Computed values

Task: estimate the r2SCAN result for Mg2N8Si5 (P21).
Answer: shear modulus 98 GPa and Young's modulus 237 GPa

Q: What does r2SCAN give for Mg2Pt3Si (magnesium platinum silicide) (R-3m)?
A: The shear modulus is 73 GPa and the Young's modulus is 192 GPa.

Q: What does r2SCAN+rVV10 give for Ag3SiS4 (I-42m)?
A: The volume is 21 Å³ per atom.

Task: estimate the r2SCAN result for the (0001) surface plane of Bi15Sc16HfS48 (bismuth scandium hafnium sulfide) (R3).
Answer: surface energy 0.5 J/m²

Task: estimate the the study of a defect (r2SCAN+rVV10, against HSE06's band edges) result for a Co substitutional on Ge in Ge4S3Se (P-1).
Answer: defect's formation energy in mid-gap, under the growth that favours it 1.22 eV

Task: estimate the r2SCAN+rVV10 result for strontium orthovanadate (R-3m).
Answer: density 4.54 g/cm³, energy above competing phases -94 meV/atom and cohesive energy 6.12 eV/atom

Task: estimate the r2SCAN result for tetragonal Fe3B (I-4).
Answer: energy of the cheapest swap of two unlike atoms 2.14 eV

Task: estimate the r2SCAN result for AsC36Ga12N11Si36 (Cm).
Answer: energy of formation -0.3 eV per atom

Task: estimate the HSE06 result for Y4Ga2O9 (yttrium gallium oxide) (P21/c).
Answer: energy of formation -3.1 eV per atom

Q: What does r2SCAN give for MnNi4Zn3 intermetallic (R-3m)?
A: The shear modulus is 67 GPa and the Young's modulus is 178 GPa.

Task: estimate the r2SCAN result for gallium tantalate (Pnc2).
Answer: electronic permittivity 4.72, lowest optical vibration at Γ 115 cm⁻¹ and highest vibration at Γ, with the longitudinal shift 866 cm⁻¹

Task: estimate the r2SCAN+rVV10 result for Ge2SeTe (Pm).
Answer: density 5.73 g/cm³, energy above competing phases 58 meV/atom and cohesive energy 3.43 eV/atom

Q: What does r2SCAN give for the (100) surface plane of Sr2Pd intermetallic (Pnma)?
A: The surface energy is 0.4 J/m².

Task: estimate the r2SCAN result for Sc3SiN2 (P63/mmc).
Answer: energy of formation -1.6 eV per atom

Q: What does r2SCAN+rVV10 give for a neutral vacant Te site in Ge2Te3 (P-31m) (tellurium chemical potential at its upper limit)?
A: The defect formation energy is 0.9 eV.

Q: What does r2SCANh give for YInTe2 (yttrium indium telluride) (R-3m)?
A: The energy of formation is -1.2 eV per atom.